Calculated properties

Task: estimate the GGA-PBE result for a sheet of CdMnCl4 (+3.6% biaxial strain in its plane).
Answer: net spin moment 0.83 μB/atom

Task: estimate the MACE-MPA-0 (machine-learned potential) result for B2 PdMn (remark: not the ground state).
Answer: G$_H$ 42.31 GPa, Hill Young's modulus E$_H$ 115.8 GPa, C$_{11}$ 164.3 GPa, C$_{12}$ 139.0 GPa, C$_{44}$ 89.07 GPa and Poisson's ratio (Voigt–Reuss–Hill average) 0.369

Task: estimate the RPBE result for B2 RuSi (-3% uniaxial deformation along [001]).
Answer: E$_{strained}$ − E$_{unstrained}$ 16.12 meV/atom and uniaxial stress (tension positive) -13.78 GPa

Task: estimate the SevenNet-l3i5 (machine-learned potential) result for YMn₂O₄ in R3̄m.
Answer: volume per atom 13.2 Å³ per atom

Task: estimate the GGA-PBEsol result for Tl2SnCl6 in Fm-3m (at 1 GPa).
Answer: CBM effective mass 0.38 m_e

Q: What does PBE+D3 give for Cd$_2$SSe in P3m1, no. 156?
A: The volume per atom is 26.7 Å³ per atom.

Q: What does GGA-PBE give for Pt$_3$PdSi$_4$ in Pm, no. 6 (+2% uniaxial deformation along [100])?
A: The maximum first-shell bond length around silicon is 2.903 Å and the ⟨ε$_⊥$⟩ is -0.599 %.

Q: What does GGA-PBEsol give for Pt2GeSi in Pmc21 (-2% biaxial strain in the (001) plane)?
A: The maximum first-shell bond length around germanium is 2.946 Å and the out-of-plane strain ε$_⊥$ for the (001) orientation is 2.326 %.